With r²SCAN+rVV10, we obtain for the etch step *ReF3 + *F → ReF4(g) (the Re is an adatom, and takes F from the terrace) on Re(0001) with a terrace F density of 1.0 per nm² (1.05 nm² cell) (remark: not checked against measurements; the open-shell product is less sure) a reaction energy (to the separated products) of 4.58 eV, a desorption energy of the gaseous product of 4.07 eV and a desorption energy of the gaseous product (from its lowest adsorbed form found) of 4.14 eV.
With r²SCAN+rVV10//rev-vdW-DF2, we obtain for SiH3Cl(a) → SiH3(a) + Cl(a) on the Si-terminated (111) face of TiSi2, Strukturbericht C54 (remark: not checked against measurements; a pose with a barely broken bond is lower) a reaction energy (each species adsorbed separately) of -0.40 eV.
Calculations on the reaction MoO2Cl2* → MoOCl2* + O* on Mo(321) with RPBE//rev-vdW-DF2 (remark: this method puts whole depositions too far uphill) yield a reaction energy (each species adsorbed separately) of -0.39 eV.
Calculations on the reaction Ti(NMe2)4 → C8H23N4Ti* + H* (by C-H scission; Ti(NMe2)4 = tetrakis(dimethylamido)titanium) on Ru (0001), bare (1.01 nm² cell) with optB88-vdW//r²SCAN+rVV10 (remark: not checked against measurements) yield a reaction energy (from the separated reactants to the adsorbed products) of -3.42 eV.
Calculations on CH3CH(CH3)O ligand loss from Al(CH3CH(CH3)O)Cl2* to give AlCl2* and CH3CH(CH3)O* on aluminum-terminated γ-TiAl(110) with rev-vdW-DF2 (remark: this method puts whole depositions too far uphill) yield a reaction energy (each species adsorbed separately) of 0.42 eV.
Calculations on the reaction Al(CH3CH(CH2)CH3)(Cp)* → Al(Cp)* + CH3CH(CH2)CH3* on Al-terminated RuAl(100) with optB88-vdW//rev-vdW-DF2 (remark: this method puts whole depositions too far uphill) yield a reaction energy (each species adsorbed separately) of 0.40 eV.
With optB88-vdW//r²SCAN+rVV10, we obtain for the reaction O-[C5H13O2Si]* + HfCp2Me2 → O-Hf(C5H5)2Me* + [C5H13O2Si]Me* (HfCp2Me2 = bis(cyclopentadienyl)dimethylhafnium) at a full inhibitor layer of trimethoxy(propyl)silane (bound by Si(nPr)(OMe)3 + H* → SiC5H13O2* + CH4O; 2.5 per nm²), less one molecule per cell, on a-HfO2 with an OH site density of 6.7 sites/nm² (1.19 nm² cell) (remark: not checked against measurements; one patch of a glass that a learned potential made) a reaction energy (from the separated reactants to the adsorbed products) of -0.57 eV.
Calculations on the reaction N-H* + SiMe2Cl2 → N-SiMe2Cl* + HCl (SiMe2Cl2 = dichlorodimethylsilane) on a-Si3N4 slab terminated by NH2 (4.3 nm⁻²) and NH (4.3 nm⁻²) (1.16 nm² cell) with HSE06-D3(BJ)//r²SCAN+rVV10 (remark: not checked against measurements; its edge-sharing tetrahedra may be unusually reactive; one patch of a glass that a learned potential made; other bonds change too; the adsorbed by-product has given its proton to another atom; the slab has a lower form) yield a reaction energy (from the separated reactants to the adsorbed products) of -1.50 eV and a desorption energy of the gaseous product of 1.12 eV.